| crystal | system | theory | remark | ΔE‡ relative to the adsorbed state [eV] | transition-state energy relative to the separated reactants [eV] | energy barrier of the back reaction from the adsorbed products [eV] |
|---|---|---|---|---|---|---|
| a-SiO2 with 4.1 OH/nm² | etch step (*O)2SiF(OH) + HF(g) + H2O(g) → (*O)SiF2(OH) + *OH + H2O(g) (HF breaking the Si-O back bond, with H2O as the proton's relay), Si site with initial d(Si–F) = 1.59 Å and d(Si–O) = 1.59, 1.61, 1.63 Å, 1.45 nm² supercell | RPBE//r2SCAN+rVV10 | r2SCAN+rVV10 missed its lab check on barriers; one patch of a glass that a learned potential made; one site of one small amorphous model; the reference surface relaxed to a lower form; the surface is metastable, as it has a lower form | 0.64 | 0.23 | 0.49 |